DFT results

tetragonal Sc2Ti2Ge2N (#139)
functional: r²SCAN
bulk modulus: 124 GPa

β-Na2ThF6
functional: HSE
computed least direct gap: 9.16 eV
computed band gap with spin-orbit coupling: 8.92 eV
computed least direct gap with spin-orbit coupling: 9.01 eV

monoclinic Mn3O4(OH)2 (#12)
functional: r²SCAN+U
electrons per atom (filled shells, Mn 3d): 4.9
band centre from the valence band top (filled shells, Mn 3d): -3.91 eV
electrons per atom (filled shells, O 2p): 5.0
band centre from the valence band top (filled shells, O 2p): -3.83 eV
electrons per atom (filled shells, H 1s): 0.3
band centre from the valence band top (filled shells, H 1s): -7.33 eV

tetragonal Ba2Cu2TeSF2 (#99)
functional: r²SCAN
mean electron mass: 0.43 m_e

Mg2TcGa3 (R-3m)
functional: r²SCAN
energy of formation: -0.28 eV/atom

orthorhombic Y4AlSe2 (#63)
functional: r²SCAN+rVV10
nearest neighbours (Y–Se): 2.79 Å
nearest neighbours (Y–Al): 3.00 Å

AcHF4 (Cmcm)
functional: r²SCAN
electron mass (along b): 0.54 m_e
electron mass (along c): 0.61 m_e
electron mass (along a): 0.62 m_e

rhombohedral Ba2Cu6GaSi (#166)
functional: r²SCAN
elastic constant (C11): 118 GPa
elastic constant (C12): 61.4 GPa
elastic constant (C13): 44.9 GPa
elastic constant (C33): 110 GPa
elastic constant (C44): 22.9 GPa
elastic constant (C14): -9.9 GPa

monoclinic SrZn(SeO3)2 (#14)
functional: r²SCAN
elastic constant (C46): 2.2 GPa

chalcopyrite BeGeAs2
functional: r²SCAN
mean Bader basin volume (Be): 2.6 Å³
mean Bader basin volume (Ge): 18.7 Å³
mean Bader basin volume (As): 28.9 Å³

LaCrSi (Pnma)
functional: r²SCAN
mean Bader basin volume (La): 22.9 Å³
mean Bader basin volume (Cr): 16.4 Å³
mean Bader basin volume (Si): 26.6 Å³

tetragonal Y2CoInC (#123)
functional: r²SCAN
energy of formation: -0.42 eV/atom

monoclinic Tl2Sn2S3 (#15)
functional: r²SCAN+rVV10
mean Bader basin volume (Tl): 30.4 Å³
mean Bader basin volume (Sn): 25.4 Å³
mean Bader basin volume (S): 26.6 Å³

rhombohedral Au6Zn12Sn (#166)
functional: r²SCAN
states at Fermi level with spin-orbit coupling: 0.26 per eV per atom

SrBi7Ti6O24 (P1)
functional: r²SCAN
elastic constant (C24): -3.9 GPa
elastic constant (C25): 0.1 GPa
elastic constant (C26): -4.9 GPa
elastic constant (C34): -0.6 GPa
elastic constant (C35): -3.8 GPa
elastic constant (C36): -0.3 GPa

Pd8AlSi2 (C2/m)
functional: r²SCAN
states at the Fermi level per eV per atom of its element (Pd 4d): 0.26
states at the Fermi level per eV per atom of its element (Al 3p): 0.44
states at the Fermi level per eV per atom of its element (Si 3p): 0.40